Calculated properties

Task: estimate the rVV10 result for Pb₃GeSe₄ [Pm].
Answer: mean separation ⟨d⟩ between germanium and its 3 closest neighbors 2.641 angstrom and mean separation ⟨d⟩ between lead and its 3 closest neighbors 2.859 angstrom

Q: What does HSE06 give for Cs₂PbGeSb₂ [Cm]?
A: The mean separation ⟨d⟩ between germanium and its 3 closest neighbors is 2.788 angstrom and the mean separation ⟨d⟩ between lead and its 3 closest neighbors is 2.995 angstrom.